Simulation summary

## amorphous InGaZnO4 with 6.9 OH per nm², surface Ga atom (bonded to 3 O, and to Cl of the adsorbate; 1.1 Å below the adsorbate-free surface's top heavy atom) beside reacted MoO2Cl2 (split into ClMoO2 (on O) and Cl (on Ga)), coverage 0.86 per nm²
PBEsol ΔSCF on r2SCAN+rVV10 geometries results
remark: its lab check passed, but had no case like this; one small patch, and a learned potential made the glass; the surface is metastable, as it has a lower form; other products may be lower
core-level Ga 2p3/2 binding-energy shift (relative to the substrate's own line): 0.78 eV

## gaseous RuI2, name: ruthenium diiodide
ωB97X-D3(BJ) results
Ru-I distance (center to ligand): 2.537 Å
I-Ru-I angle: 180 degrees

## Al (aluminum) (Fm-3m, no. 225), (111) cleavage with Mo replacing Al atoms at the fracture plane, 3.63 Mo per nm² or 1 per 4 primitive cells of the plane, neutral cell, cut between atomic planes 2.30 Å apart
RPBE on rescaled r2SCAN geometries results
remark: not checked against measurements
change in the rigid work of separation per Mo atom (from the pure crystal's): 0.68 eV
peak traction (in rigid separation, estimated at r2SCAN's peak opening): 13.6 GPa
relative change in the peak traction (from the pure crystal's, estimated at r2SCAN's peak opening): 26.2 %

## zinc-blende silicon carbide, interstitial Li
r2SCAN with HSE06 band edges + a hydrogenic model with r2SCAN's band mass results
remark: a lower state may be missing
transition level above valence band (+1/0): 2.19 eV
transition level below conduction band (+1/0): 0.04 eV

## the reaction CH3CH2CH2CH* → CH3CH2CH2C* + H* on Ru/Si-terminated CsCl-type RuSi(110)
r2SCAN+rVV10//rev-vdW-DF2 results
remark: not checked against measurements
reaction energy (each species adsorbed separately): -0.07 eV

## amorphous 1:1:4 indium-gallium-zinc oxide, O atom (bonded to 1 In, 1 Ga and 1 Zn; 3.67 Å from the defect) at an O vacancy (charge 0; the missing O was bonded to 4 Zn; nearest metals Zn at 1.7 Å, Zn at 1.8 Å, Zn at 2.0 Å, Zn at 2.1 Å and Zn at 2.8 Å)
HSE06 on r2SCAN geometries results
remark: such values missed their lab check; a learned potential made the glass; the sign means little, as η is near 1
quadrupole coupling C_Q of ¹⁷O: 4.46 MHz

## the reactant complex of the gas-phase reaction Hf(N(CH3)2)3Cp + SiH3OH → Hf(N(CH3)2)3(OSiH3) + CpH, singlet; second reactant: a molecular model of a lone silanol, in its smallest model; surface modeled: silica
PW6B95-D3(BJ)//ωB97X-D3(BJ) results
remark: not checked against measurements
enthalpy at 298 K relative to the separated reactants: -59.1 kJ/mol

## TeEt2 adsorbed on α-cristobalite SiO2(101) with 4.9 single silanols per nm², coverage 0.61 per nm², intact
r2SCAN+rVV10 results
remark: this method missed its lab check
adsorption energy (negative if bound): -0.73 eV

## bare Si(100) slab with p(2×2) dimer buckling, N atom (bonded to 2 C and Zr; one of 2 alike) of intact adsorbed Zr(NMe2)4, coverage 0.85 per nm²
r2SCAN+rVV10 results
shortest bond length N-C: 1.45 Å
longest bond length N-C: 1.46 Å
bond length N-Zr: 2.07 Å
height above the adsorbate-free surface's top heavy atom: 3.4 Å

## gaseous Fe(CO)3(NCMe)⁻, doublet, anion of: (acetonitrile)tricarbonyliron
PBE0-D3(BJ)//ωB97X-D3(BJ) results
electronic energy of the quartet relative to the doublet: 0.47 eV

## rutile tin dioxide, N on the O site, charge -1, atom: O with 3 Sn at 2.01 to 2.10 Å, 2.7 Å from the defect
HSE06 ΔSCF on r2SCAN geometries results
remark: such values missed their lab check
core-level O 1s binding-energy shift (relative to the perfect crystal): -0.78 eV

## Si-O bond-breaking step in wet etching of low-k SiCOH (modeled by the Si(CH₃)₃-OH cluster) by HF in water, 3 further explicit waters, etchant at 1 mol/L, direct path with no adduct
B3LYP-D4/C-PCM results
remark: this method missed its lab check
Gibbs energy rise at 25 °C (between the two points that set ωB97M-V's barrier): 95.8 kJ/mol

## interstitial H near the interface of pseudomorphic Si₀.₅Ge₀.₅ on Si(001), 7.4 Å into the Si0.5Ge0.5 from interface 1, bonded to 1 Ge + 1 Si at charge +1, bonded to 1 Si at charge -1
HSE results
remark: one site in one model; this method missed its lab check
effective correlation energy U (charge 0): -0.59 eV

## Si(O)H⁻(g) → SiH(g) + O⁻(g)
ωB97M-V//ωB97X-D3(BJ) results
remark: not checked against measurements
dissociation energy at 0 K: 6.53 eV

## wurtzite gallium nitride, Se on the N site, charge +1, no free-carrier scattering, 1e20 defects/cm³
PBEsol (partly with r2SCAN force constants) + T-matrix and Boltzmann transport results
remark: the same calculation in r2SCAN missed its lab check on dopants that give free carriers; the defect's scattering is probably a little low
lattice thermal conductivity at 300 K (perpendicular to c): 115 W/(m K)
lattice thermal conductivity at 300 K (along c): 115 W/(m K)

## IrSi (iridium monosilicide) (Pnma, no. 62), O atoms randomly occupying interstitial sites, 6.0 per 100 lattice sites, atoms at rest, averaged over directions
PBEsol + Kubo-Greenwood results
remark: not checked against measurements; the true value may be far higher, owing to localization; part may come from the host's own distortion
residual resistivity: 285 μΩ cm
residual resistivity per defect concentration: 48 μΩ cm per % of sites

## the reaction Pt(CH2)(CH3)* → Pt(CH3)* + CH2* on Si-terminated PtSi(011) (axes b < a < c)
rev-vdW-DF2 results
remark: this method puts whole depositions too far uphill
reaction energy (each species adsorbed separately): 0.00 eV

## bare W(110) surface, reaction MoCl4* → MoCl3* + Cl* (further dissociation; following MoCl5 → MoCl4* + Cl*; the grafted Mo is bonded to four W of the surface), 1.13 nm² cell
r2SCAN+rVV10 results
remark: not checked against measurements; a structure isn't fully relaxed
reaction energy: 0.07 eV

## monoclinic zirconia (P2₁/c, no. 14), interstitial C, charge +2, C1 symmetry, local vibrational mode: the 3rd highest of 3
HSE06 at r2SCAN's lattice results
remark: its lab check passed, but had no case like this; may lie within the host's longitudinal optical band
harmonic wavenumber: 849 cm-1

## short-circuited Ag(111)/Hf₀.₅Zr₀.₅O₂(111)/Ag(111) capacitor with the film in the ferroelectric Pca2_1 phase, 6 cation planes thick, ordered alloy, fcc Ag strained to fit the film, abrupt single-domain model, polarization counted from cubic fluorite
r2SCAN+rVV10 results
remark: the same calculation in HSE06 missed its lab check; the electrode is strained by up to 6.6%; an electrode reconstructed
electron barrier (interface that the polarization points away from): 1.65 eV
electron barrier (interface that the polarization points toward): 0.97 eV
hole barrier (interface that the polarization points away from): 2.93 eV
hole barrier (interface that the polarization points toward): 3.61 eV

## HfSiO4 (I41/amd), Mo on Si's site, in the growth that favours it most, with chemical potentials relative to the elements of -2.09 eV for Mo and -5.05 eV for Si
r2SCAN with HSE06 band edges results
remark: an unsure finite-size correction; not checked against measurements
formation energy with Fermi level at valence band top (charge -4): 27.18 eV

## Nb_Sc defect 4.9 Å beneath the Al/Sc-terminated (111) surface of Al₃Sc
BEEF-vdW on rescaled rev-vdW-DF2 geometries results
remark: the same calculation in rev-vdW-DF2 missed its lab check on pure metals
substitution energy (Nb taken from solid Nb, Sc returned to solid Sc): 0.47 eV

## Br⁺ elimination from BrNO⁺ in vacuum to yield NO
ωB97M-V//ωB97X-D3(BJ) results
remark: not checked against measurements
dissociation energy at 0 K: 2.89 eV

## ZrO₂ (polar orthorhombic Pca2₁) doped with Er on 6.25% of the cation sublattice and charge-balanced by vacancies on 1.56% of O sites, (111) film at 0% biaxial strain, one quasi-random Zr30Er2O63 cell, single domain, axis 1 the long one and 3 along the polarization as counted from fluorite
r²SCAN results
remark: not checked against measurements
elastic constant C11: 340 GPa
elastic constant C22: 375 GPa
elastic constant C33: 375 GPa
elastic constant C23: 126 GPa
elastic constant C13: 105 GPa
elastic constant C12: 136 GPa